Simulation summary

At the DFT-r2SCAN level, NiCaAsN [P4/nmm] shows a per-atom electron population of the occupied Ni(3d) states of 8.9, a centroid of the occupied Ni 3d PDOS (EF = 0) of -2.64 eV, a per-atom electron population of the occupied As(4s) states of 1.5, a centroid of the occupied As 4s PDOS (EF = 0) of -12.57 eV, a per-atom electron population of the occupied As(4p) states of 3.4 and a centroid of the occupied As 4p PDOS (EF = 0) of -4.99 eV.
At the r2SCAN+rVV10 level, barium trifluoromethanesulfonate (BaC2S2O6F6) [C2/c] shows an elastic modulus c44 of 12.1 GPa, an elastic modulus c55 of 7.8 GPa, an elastic modulus c66 of 6.9 GPa, an elastic modulus c15 of -3.3 GPa, an elastic modulus c25 of -1.2 GPa and an elastic modulus c35 of -7.1 GPa.
At the r2SCAN+rVV10 level, PrRbS2 [R-3m] shows a Rb-site Vzz of -4.98 ×10²¹ V/m², a Rb quadrupolar asymmetry parameter ηQ of 0.00, a Rb NQCC (absolute value) of 16.1 MHz, a highest nuclear quadrupole resonance frequency of rubidium of 8.03 MHz, a S-site Vzz of 0.083 ×10²¹ V/m² and a S quadrupolar asymmetry parameter ηQ of 0.00.
According to DFT-r2SCAN, LiK2BP2O8 [P2_1/c] has a hole effective mass at 2° from the normal to the ab plane of 9.1 m₀, an effective mass of holes in the b direction of 14 m₀ and an effective mass of holes at 2° to the a-axis of 36 m₀.
According to DFT-r2SCAN, EuNH [Pnma] has a NN N–H separation of 1.04 angstrom and a NN Eu–N separation of 2.50 angstrom.
According to r2SCAN+U, NiRhF6 [R-3] has an avg. spin mag. moment per Ni (own + induced) of 2 μB and an avg. spin mag. moment per Rh (own + induced) of 1 μB.
At the r2SCAN+U level, PdCu2K3F9 [P4/mmm] shows a net spin moment of 0.00 Bohr magnetons per atom.
According to DFT-r2SCAN, Ni2IrSi [P4/mmm] has a 450 nm reflectance of 60 %, a 550 nm reflectance of 64 %, a 633 nm reflectance of 63 % and a 650 nm reflectance of 63 %.
According to r2SCAN+rVV10, PoSe [P1] has a distance to the convex hull of 1 meV/atom, a cohesion energy of 2.63 eV per atom, a volumetric mass density of 7.71 g/cm3 and a formation energy with SOC of -0.048 eV per atom.
According to DFT-HSE06, BiAg4Ba2As3 [P-4m2] has a calculated VBM–CBM gap of 0.00 eV.
According to r2SCAN+rVV10, InGeS3 [C2/m] has a per-atom electron population of the occupied S(3p) states of 4.5 and a VBM-referenced center of mass of the occupied S 3p partial DOS of -3.10 eV.
According to DFT-r2SCAN, Ir2Rh7Ni2 [P-1] has a shear modulus G of 148 GPa, a Young's modulus E of 376 GPa, a transverse contraction ratio of 0.27, a volumetric mass density of 13.8 g/cm3, a bulk modulus −V(∂P/∂V) of 276 GPa and a Ranganathan–Ostoja-Starzewski anisotropy index of 0.37.